Calculated properties

When a sheet of As2Se3 (P21/c) (1 layer) is calculated with r2SCAN+rVV10, the calculated band gap is 1.7 eV. As measured, bulk As2Se3 (monoclinic, P21/c) has an optical gap of 2.0 eV (single crystal, 10 K, direct-transition fit to absorption edge).
We ran PBE+D3(BJ) on a sheet of Hf4ZrS10 (C2/m) (1 layer) and found that its ionization energy is 6.3 eV.
When the (11-20) face of TiAl$_4$ (R-3m) (t$_{film}$ = 4.4 Å) is calculated with EAM (force field), the surface energy is 1.2 J/m².
When the (100) surface of SnSi3 (P2/m) (5.7 Å film, hydrogen-capped) is calculated with HSE06@PBE, the ionization energy is 5.2 eV.
When Co$_4$Ag$_5$Sn$_3$ (P3m1) is calculated with DFT-LDA, the density of states within about 0.4 eV of the Fermi level is 0.812 states/eV per atom, the spin polarisation near the Fermi level is -40.80 % and the largest spin moment on one atom is 1.615 μB.
When the (110) face of BaThTe$_4$ (C2/m) (t$_{film}$ = 17.1 Å) is calculated with r2SCAN meta-GGA, the mean distance to the nearest neighbour is 3.118 Å, the distance between the film's outermost nuclei is 16.01 Å and the shortest distance between two atoms is 2.780 Å.
When a neutral N interstitial in In5AlN6 (P3m1) (36-atom cell, from the pure elements) is calculated with LAK (remark: doubtful: it includes the strain energy of another functional's geometry), the formation energy is 1.8 eV.
When a substitutional In impurity at the Ti site in BaPbTi$_2$O$_6$ (I4mm) (substituted fraction x = 1/6) is calculated with r2SCAN meta-GGA (remark: doubtful: it includes the strain energy of another functional's geometry), the substitution energy is 6.7 eV.
We ran DFT (PBE) on Sc4InN5 (Immm) and found that its volume is 12 Å³ per atom.
We ran PBE+D3(BJ) on the (110) face of stishovite (SiO$_2$) (t$_{film}$ = 8.9 Å) and found that its surface energy is 1.8 J/m². Measurements on SiO2 (amorphous) find a mean surface energy of 0.259 J/m² (296 K, surface in air, HF solution calorimetry).
When CSi$_3$ (Cm) is calculated with DFT (PBE), the calculated band gap is 0.0 eV.
We ran PBE+D3(BJ) on a two-dimensional structure of SnPtSe$_4$ (C2/m) (2-layer stack) and found that its electron affinity is 4.8 eV.